1. MoB2 [No. 194]: DFT (r2SCAN) near-Fermi-level density of states (DOS, window half-width ≈ 0.4 eV) 0.272 states/eV per atom
2. HfPb5C3Ge3 [P3m1], at 8 GPa: DFT (PBE) near-Fermi-level density of states (DOS, window half-width ≈ 0.4 eV) 0.415 states/eV per atom
3. TiTa2NbO8 [Immm]: DFT (LDA) near-Fermi-level density of states (DOS, window half-width ≈ 0.4 eV) 0.529 states/eV per atom
4. Ti3NbO8 [No. 21], -1% isotropic strain within the (001) plane: DFT (PBE) (remark: doubtful) near-Fermi-level density of states (DOS, window half-width ≈ 0.4 eV) 0.343 states/eV per atom, DOS spin polarization near EF 18.46 %
5. In6GaP5As2 [I4mm]: LAK near-Fermi-level density of states (DOS, window half-width ≈ 0.4 eV) 0.383 states/eV per atom
6. IrWO4 [No. 47], ε = +1% along [100], all other strain components zero: vdW-DF-cx near-Fermi-level density of states (DOS, window half-width ≈ 0.4 eV) 0.483 states/eV per atom
7. Fe2Co6NiSi3 [I4/mmm], +2% uniaxial strain along [100], other dimensions held: vdW-DF-cx near-Fermi-level density of states (DOS, window half-width ≈ 0.4 eV) 0.920 states/eV per atom, DOS spin polarization near EF -45.17 %, maximum spin magnetic moment on a single atom 2.778 μB
8. NiSrO2 [No. 63], alternating spin-up and spin-down (100) planes: DFT (LDA) near-Fermi-level density of states (DOS, window half-width ≈ 0.4 eV) 0.457 states/eV per atom, maximum spin magnetic moment on a single atom 0.186 μB
9. Ir4Ti2ZrHfSi4 [No. 6], shear strain of +4.5% between the [100] and [010] directions: RPBE near-Fermi-level density of states (DOS, window half-width ≈ 0.4 eV) 0.602 states/eV per atom
10. Nb7TaC8 [No. 10], +2% isotropic strain within the (001) plane: DFT (PBEsol) near-Fermi-level density of states (DOS, window half-width ≈ 0.4 eV) 0.367 states/eV per atom, strain energy Es 16.24 meV atom⁻¹, mean in-plane stress (negative in compression) 11.59 GPa
11. MoWNb2Se8 [No. 44], +3% isotropic strain within the (010) plane: PBE+D3(BJ) (remark: doubtful) near-Fermi-level density of states (DOS, window half-width ≈ 0.4 eV) 0.400 states/eV per atom
12. Nb3TaO8 [No. 47], +0.5% isotropic strain within the (001) plane: DFT (PBEsol) near-Fermi-level density of states (DOS, window half-width ≈ 0.4 eV) 0.472 states/eV per atom, strain energy Es 0.914 meV atom⁻¹, mean in-plane stress (negative in compression) 2.920 GPa